First-principles data

| formula | case | method | remark | result |
|---|---|---|---|---|
| InGaZnO4 in the amorphous phase | In atom (bonded to 6 O; 3.95 Å from the defect) at an O vacancy holding one H (charge -1; as H on metal; the missing O was bonded to 2 Ga and 1 Zn; nearest metals Zn at 1.6 Å, Ga at 1.8 Å, Ga at 1.9 Å, Zn at 3.2 Å and In at 3.3 Å) | r2SCAN meta-GGA | such values missed their lab check, which had only other elements; a learned potential made the glass; it may ionize in a larger cell; metals trap two of the electrons, and in HSE06 such forms are almost never as stable as charge +1 | C_Q (e²qQ/h) of ¹¹⁵In -215 MHz; η_Q 0.46 |
| amorphous In-Zn mixed oxide with a molar In-to-Zn ratio of 2:1 | In atom (bonded to 5 O; 2.54 Å from the defect) at an O vacancy holding two H (charge +2; as one H on metal and a hydroxyl; the missing O was bonded to 4 In; nearest metals In at 2.1 Å, In at 2.2 Å, In at 2.7 Å, In at 3.1 Å and In at 3.5 Å) | HSE06 on r²SCAN geometries | such values missed their lab check, which had only other elements; a learned potential made the glass | C_Q (e²qQ/h) of ¹¹⁵In -373 MHz |
| amorphous InGaZnO_x (In/Ga/Zn molar ratio 10/1/1) | In atom (bonded to 4 O; 2.49 Å from the defect) at an O vacancy holding two H (charge 0; as two H on metals; the missing O was bonded to 3 In; nearest metals In at 1.7 Å, In at 2.3 Å, In at 2.3 Å, In at 3.1 Å and In at 3.6 Å) | LAK on r²SCAN geometries | such values missed their lab check, which had only other elements; a learned potential made the glass | C_Q (e²qQ/h) of ¹¹⁵In 329 MHz |
| amorphous InGaZnO_x (In/Ga/Zn molar ratio 4/1/1) | In atom (bonded to 5 O; 3.65 Å from the defect) at interstitial H (charge -1; as a hydroxyl; nearest metals In at 2.4 Å, Zn at 2.5 Å, In at 2.5 Å, In at 2.8 Å and In at 2.9 Å) | LAK on r²SCAN geometries | such values missed their lab check, which had only other elements; a learned potential made the glass; metals trap two of the electrons, and in HSE06 such forms are almost never as stable as charge +1; includes a lasting rearrangement of the glass | C_Q (e²qQ/h) of ¹¹⁵In 246 MHz |
| amorphous In-Zn mixed oxide with a molar In-to-Zn ratio of 5:1 | In atom (bonded to 6 O; 2.63 Å from the defect) at interstitial H (charge +1; as a hydroxyl; nearest metals In at 2.4 Å, In at 2.5 Å, In at 2.6 Å, In at 2.8 Å and In at 3.3 Å) | HSE06 on r²SCAN geometries | such values missed their lab check, which had only other elements; a learned potential made the glass | C_Q (e²qQ/h) of ¹¹⁵In 311 MHz |
| amorphous InGaZnO_x (In/Ga/Zn molar ratio 2/1/1) | In atom (neighbours O at 2.08, 2.10, 2.20, 2.20, 2.22 and 2.35 Å; nearest metal Ga at 3.05 Å; 2.58 Å from the defect) at interstitial H (charge +1; as a hydroxyl; nearest metals Zn at 2.3 Å, In at 2.6 Å, In at 2.7 Å, In at 2.9 Å and In at 2.9 Å) | HSE06 on r²SCAN geometries | such values missed their lab check, which had only other elements; a learned potential made the glass | C_Q (e²qQ/h) of ¹¹⁵In 276 MHz; η_Q 0.07 |
| amorphous In-Ga mixed oxide with a molar In-to-Ga ratio of 1:1 | In atom (bonded to 5 O; 3.47 Å from the defect) at an O vacancy (charge 0; the missing O was bonded to 3 Ga; nearest metals Ga at 1.5 Å, Ga at 1.7 Å, Ga at 2.5 Å, In at 3.0 Å and Ga at 3.3 Å) | LAK on r²SCAN geometries | such values missed their lab check, which had only other elements; a learned potential made the glass | C_Q (e²qQ/h) of ¹¹⁵In -200 MHz |
| amorphous In-Zn mixed oxide with a molar In-to-Zn ratio of 1:2 | In atom (bonded to 5 O and 1 H; to 5 O without the defect; 2.20 Å from the defect) at interstitial H (charge -1; as H on metal; nearest metals Zn at 1.5 Å, In at 2.2 Å, Zn at 2.5 Å, In at 2.6 Å and Zn at 2.8 Å) | LAK on r²SCAN geometries | such values missed their lab check, which had only other elements; a learned potential made the glass; usually not the lowest form at this charge; includes a lasting rearrangement of the glass | C_Q (e²qQ/h) of ¹¹⁵In 139 MHz |
| amorphous InGaZnO_x (In/Ga/Zn molar ratio 5/1/6) | In atom (bonded to 6 O; 3.93 Å from the defect) at an O vacancy holding two H (charge 0; as two H on metals; the missing O was bonded to 2 In and 1 Ga; nearest metals Ga at 1.8 Å, In at 2.1 Å, Zn at 3.0 Å, In at 3.2 Å and Zn at 3.4 Å) | LAK on r²SCAN geometries | such values missed their lab check, which had only other elements; a learned potential made the glass; includes a lasting rearrangement of the glass | C_Q (e²qQ/h) of ¹¹⁵In -171 MHz |
| amorphous InGaZnO_x (In/Ga/Zn molar ratio 5/1/3) | In atom (bonded to 5 O; to 6 O without the defect; 2.45 Å from the defect) at an O vacancy (charge 0; the missing O was bonded to 3 In and 1 Zn; nearest metals Zn at 1.6 Å, In at 2.0 Å, In at 2.2 Å, In at 2.4 Å and In at 3.6 Å) | LAK on r²SCAN geometries | such values missed their lab check, which had only other elements; a learned potential made the glass; it may ionize in a larger cell | C_Q (e²qQ/h) of ¹¹⁵In 167 MHz |
| amorphous In-Ga-Zn oxide (In:Ga:Zn = 3:1:2) | In atom (bonded to 6 O at 2.09 to 2.28 Å), defect-free, quenched sample 3 | r2SCAN meta-GGA | such values missed their lab check, which had only other elements; a learned potential made the glass | C_Q (e²qQ/h) of ¹¹⁵In -147 MHz; η_Q 0.57 |
| amorphous InGaZnO_x (In/Ga/Zn molar ratio 1/2/1) | In atom (bonded to 6 O; 3.95 Å from the defect) at interstitial H (charge +1; as a hydroxyl; nearest metals Ga at 2.3 Å, Zn at 2.4 Å, Ga at 2.5 Å, Zn at 2.7 Å and Ga at 2.9 Å) | r2SCAN meta-GGA | such values missed their lab check, which had only other elements; a learned potential made the glass | C_Q (e²qQ/h) of ¹¹⁵In 100 MHz; η_Q 0.72 |
| amorphous In-Ga-Zn oxide (In:Ga:Zn = 3:2:1) | In atom (bonded to 5 O; 3.87 Å from the defect) at an O vacancy (charge 0; the missing O was bonded to 2 In and 1 Ga; nearest metals In at 1.7 Å, In at 1.8 Å, Ga at 2.4 Å, In at 3.0 Å and Ga at 3.4 Å) | LAK on r²SCAN geometries | such values missed their lab check, which had only other elements; a learned potential made the glass | C_Q (e²qQ/h) of ¹¹⁵In 166 MHz |
| amorphous InGaZnO_x (In/Ga/Zn molar ratio 2/1/2) | In atom (bonded to 6 O; 3.57 Å from the defect) at interstitial H (charge -1; as H on metal; nearest metals Ga at 1.7 Å, Ga at 1.8 Å, In at 2.7 Å, Zn at 3.0 Å and Ga at 3.3 Å) | HSE06 on r²SCAN geometries | such values missed their lab check, which had only other elements; a learned potential made the glass; usually not the lowest form at this charge | C_Q (e²qQ/h) of ¹¹⁵In 180 MHz |
| amorphous InGaZnO_x (In/Ga/Zn molar ratio 1/4/1) | In atom (bonded to 4 O and 1 H; to 5 O without the defect; 1.90 Å from the defect) at an O vacancy holding one H (charge +1; as H on metal; the missing O was bonded to 1 In and 2 Ga; nearest metals Zn at 2.0 Å, In at 2.3 Å, Ga at 2.7 Å, Ga at 3.1 Å and Ga at 3.4 Å) | LAK on r²SCAN geometries | such values missed their lab check, which had only other elements; a learned potential made the glass; includes a lasting rearrangement of the glass | C_Q (e²qQ/h) of ¹¹⁵In -95 MHz |
| amorphous In-Ga mixed oxide with a molar In-to-Ga ratio of 3:1 | In atom (bonded to 6 O at 2.09 to 2.28 Å), undefected host, quenched structure no. 1 | HSE06 on r²SCAN geometries | such values missed their lab check, which had only other elements; a learned potential made the glass; the sign means little, as η is near 1 | C_Q (e²qQ/h) of ¹¹⁵In -142 MHz |
| amorphous InGaZnO_x (In/Ga/Zn molar ratio 4/2/3) | In atom (bonded to 5 O; 3.68 Å from the defect) at interstitial H (charge -1; as a hydroxyl; nearest metals Zn at 2.3 Å, Zn at 2.5 Å, Zn at 2.7 Å, In at 2.7 Å and In at 2.8 Å) | r2SCAN meta-GGA | such values missed their lab check, which had only other elements; a learned potential made the glass; it may ionize in a larger cell; metals trap two of the electrons, and in HSE06 such forms are almost never as stable as charge +1 | C_Q (e²qQ/h) of ¹¹⁵In 117 MHz; η_Q 0.47 |
| amorphous InGaZnO_x (In/Ga/Zn molar ratio 2/2/1) | In atom (bonded to 6 O at 2.11 to 2.34 Å), undefected host, quenched structure no. 7 | LAK on r²SCAN geometries | such values missed their lab check, which had only other elements; a learned potential made the glass | C_Q (e²qQ/h) of ¹¹⁵In 146 MHz |
| amorphous InGaZnO_x (In/Ga/Zn molar ratio 3/1/1) | In atom (bonded to 5 O at 2.07 to 2.22 Å), undefected host, quenched structure no. 3 | LAK on r²SCAN geometries | such values missed their lab check, which had only other elements; a learned potential made the glass | C_Q (e²qQ/h) of ¹¹⁵In -162 MHz |
| amorphous In-Ga mixed oxide with a molar In-to-Ga ratio of 1:5 | In atom (bonded to 6 O at 2.08 to 2.35 Å), undefected host, quenched structure no. 1 | HSE06 on r²SCAN geometries | such values missed their lab check, which had only other elements; a learned potential made the glass | C_Q (e²qQ/h) of ¹¹⁵In 169 MHz |
| amorphous In-Ga-Zn oxide (In:Ga:Zn = 1:1:4) | In atom (bonded to 6 O at 2.08 to 2.36 Å), defect-free, quenched sample 4 | r²SCAN with semicore states | such values missed their lab check, which had only other elements; a learned potential made the glass; the sign means little, as η is near 1 | C_Q (e²qQ/h) of ¹¹⁵In 258 MHz |
| amorphous In-Zn mixed oxide with a molar In-to-Zn ratio of 1:1 | In atom (bonded to 6 O at 2.08 to 2.41 Å), undefected host, quenched structure no. 4 | r2SCAN meta-GGA | such values missed their lab check, which had only other elements; a learned potential made the glass | C_Q (e²qQ/h) of ¹¹⁵In 244 MHz; η_Q 0.33 |
| amorphous In-Ga mixed oxide with a molar In-to-Ga ratio of 2:1 | In atom (bonded to 6 O at 2.08 to 2.35 Å) (the higher in coupling of 2 such), undefected host, quenched structure no. 2 | HSE06 on r²SCAN geometries | such values missed their lab check, which had only other elements; a learned potential made the glass | C_Q (e²qQ/h) of ¹¹⁵In 206 MHz |